Computed values

TiMgF6 (Fm-3m)
functional: HSE
formation energy: -3.7 eV per atom

Pd2Mn2SbTe (P-4m2)
functional: r²SCAN
formation energy: -0.5 eV per atom

MnLi2O2F (C2/m)
functional: r2SCAN+U
formation energy: -2.5 eV per atom

CsNaCdO2 (Pnma)
functional: r²SCAN
formation energy: -1.3 eV per atom

AlPt5P (P4/mmm)
functional: r²SCAN
formation energy: -0.7 eV per atom

MoNi6Zn (Pmm2)
functional: r²SCAN
formation energy: -0.1 eV per atom

Bi4Mg3La2 (P-3m1)
functional: r2SCAN+rVV10
formation energy: -0.7 eV per atom

Rb3Bi2Br9 (P1)
functional: r2SCAN+rVV10
formation energy: -1.4 eV per atom

W2ScKO8 (P2/c)
functional: r²SCAN
formation energy: -2.7 eV per atom

Nb2ZrB4 (Immm)
functional: GGA-PBE
formation energy: -0.9 eV per atom

RuPS (P2_1/c)
functional: GGA-PBE
formation energy: -0.7 eV per atom

Co3CeB2 (P6/mmm)
functional: r²SCAN
formation energy: -0.4 eV per atom

ZnMg2P2 (Cm)
functional: HSEsol
formation energy: -0.6 eV per atom

ZrMg2Br6 (P3m1)
functional: rev-vdW-DF2
formation energy: -1.5 eV per atom

Al2NiS4 (P-3m1)
functional: r²SCAN
formation energy: -1.0 eV per atom

MnCs3O3 (P-1)
functional: r²SCAN
formation energy: -1.6 eV per atom

CuKSe (P6_3/mmc)
functional: GGA-PBE
formation energy: -0.7 eV per atom

GaPd2Si (P6_3/mmc)
functional: r²SCAN
formation energy: -0.4 eV per atom

TiZrPb2O6 (I4mm)
functional: r2SCAN+rVV10
formation energy: -2.7 eV per atom

NiNaO2 (P2/c)
functional: r2SCAN+U
formation energy: -1.3 eV per atom

RuInSr2O6 (P4_2/n)
functional: r²SCAN
formation energy: -2.2 eV per atom

Nd5GaSb3 (P63/mcm)
functional: r²SCAN
formation energy: -1.1 eV per atom

MnCoNiSe3 (Cc)
functional: r²SCAN
formation energy: -0.5 eV per atom

SnY3 (P6_3/mmc)
functional: GGA-PBE
formation energy: -0.4 eV per atom